Calculated properties

Crystal	Symmetry	System	Theory	Remark	Result
SnNbO4	No. 8	-	DFT-r2SCAN	-	theoretical density 5.76 g/cm^3; energy above the lowest-energy combination of other phases 103 meV/atom; cohesion energy 5.81 eV/atom
ordered Hf0.5Zr0.5TiAs	No. 107	-	r2SCAN, from the optical spectrum	-	free-carrier plasma energy 3.68 eV
Sr2Zn3Al	P-6m2	-	DFT-r2SCAN	-	formation enthalpy -0.25 eV/atom
La3Mg7Tl4	Immm	-	DFT-r2SCAN	-	formation enthalpy -0.30 eV/atom
PrAsTe	No. 62	-	DFT-HSE06	4f levels left out	calculated minimum direct band gap 0.47 eV
PbNi2V2O8	I41cd	-	r2SCAN+U	-	calculated minimum direct band gap 3.18 eV; calculated SOC-corrected band gap 3.11 eV
Mg7SiN6	Ibam	-	G₀W₀@r2SCAN	-	calculated spin-orbit-corrected G0W0 minimum direct gap 3.55 eV; calculated minimum direct gap minus fundamental gap from G0W0 with spin-orbit coupling 0.20 eV
B3 beryllium telluride	-	(110) slab	r2SCAN+rVV10	-	specific surface energy 0.59 J m⁻²
Ta7Mo	Cmmm	-	r2SCAN+rVV10, from the optical spectrum	-	free-carrier plasma energy 7.30 eV
Sr3Zn4Al2	C2/m	(40-1) surface	DFT-r2SCAN	-	work function Φ 3.03 eV
magnesium thioaluminate	No. 62	-	DFT-HSE06	-	valence-band N_v*K* at the HSE06 level 3.7; hole mass m_h along the lowest-mass direction with the HSE06 hybrid functional 1.41 m₀; HSE06 hole effective mass along the heaviest direction 3.06 m₀; HSE06 minimum direct VB1–VB2 splitting near the VBM 0.00 eV; assured p-type complexity factor at the HSE06 level 3.7; assured HSE06 hole DOS effective mass 4.18 m₀
AgHg2GaS4	No. 121	(001) slab	r2SCAN+rVV10	-	ionization potential 5.70 eV
SrLaFeO4	No. 107	(100) slab	DFT-r2SCAN	-	specific surface energy 1.11 J m⁻²
ordered RaZr0.75Ti0.25O3	No. 123	-	G₀W₀@r2SCAN, before the exciton	-	calculated QP gap E_g (G₀W₀, no e–h interaction) 3.50 eV
chalcopyrite magnesium silicon arsenide	-	-	strained cells' levels (r2SCAN, without spin-orbit coupling)	-	hole deformation potential 2.0 eV
Hg2SnSiAs4	I-4	(101) surface	DFT-r2SCAN	-	specific surface energy 0.54 J m⁻²